Simulation summary

DFT (r2SCAN) predicts that BaSiI [Pmm2] has an atomic volume of 41.9 A^3/atom.